With PBEsol+DMFT, we obtain for strontium replacing calcium in Ca-La-Co compound CaLaCo$_{4}$ in F$\bar{4}$3m (1 in every 4 substituted) a largest lasting moment of a d shell in the paramagnet of 0.538 μB and a largest instantaneous moment of a d shell of 1.499 μB.

With PET-MAD-S 1.6 (machine-learned potential), we obtain for Cu8Sb in I4/mmm a lowest optical phonon at the zone centre (negative if imaginary) of 94.35 cm⁻¹.

With PBEsol, we obtain for germanium replacing aluminum in Sc-Ni-Al compound ScNiAl in P31m (1 in every 9 substituted) a substitution energy of -0.60 eV.

Calculations on MgMnBi$_{2}$S$_{4}$Br$_{2}$ in C2/m with r2SCAN+rVV10 (remark: not the ground state) yield a net magnetic moment of 0.50 μB/atom.

Calculations on NaLi$_{2}$MoO$_{3}$F$_{3}$ in R3 with LDA yield a bulk modulus of 65 GPa.

With MS-B86bl, we obtain for ScO (scandium oxide) in P6$_{3}$/mmc a density of states within about 0.4 eV of the Fermi level of 0.317 states/eV per atom.

With r²SCAN, we obtain for Hf2MoPd in Fm-3m a formation energy of -0.41 eV/atom.

Calculations on a neutral sulfur-on-hafnium antisite defect in a sheet of Hf$_{2}$TiS$_{6}$ (hafnium titanium sulfide) (calculated in a cell of 36 atoms) with HSE06 yield a calculated widest gap near the Fermi level of 1.893 eV and a calculated gap between filled and empty levels of 1.893 eV.

Calculations on the (001) face of Ta-W compound TaW$_{2}$ in C2/m (6.1-Å-thick slab) with PBEsol yield a density of states within about 0.2 eV of the Fermi level of 0.793 states/eV per atom.

Calculations on AuCuF$_{6}$ (gold copper fluoride) in P2$_{1}$/c with HSE06 yield a calculated band gap of 0.34 eV.

Calculations on La$_{6}$BiSe$_{5}$ (lanthanum bismuth selenide) in C2/m with HSE12s yield a calculated band gap of 0.00 eV.

Calculations on the (110) face of W-Ir-Zn compound W$_{4}$Ir$_{5}$Zn in P4/mmm (7.8-Å-thick slab) with PBEsol yield a density of states within about 0.2 eV of the Fermi level of 0.849 states/eV per atom.